DFT results

Formula & Space group & Method & B0 [GPa] \\
\hline
FeTa2S6 & P1 & r2SCAN+U+rVV10 & 39 \\
GaCo5Mn4 & C2/m, #12 & DFT (r2SCAN) & 200 \\
V7O13 & P-1, #2 & r2SCAN+U+rVV10 & 213 \\
Hf3GeN & Cmcm, #63 & DFT-PBEsol & 182 \\
Ni2MgSr & Pmma, #51 & DFT (r2SCAN) & 49 \\
PtNi6Sb & Fm-3m, #225 & DFT-PBEsol & 219 \\
GaLa2Te & Cmcm, #63 & DFT (r2SCAN) & 55 \\
CdRuGd2 & Fm-3m, #225 & DFT (r2SCAN) & 81 \\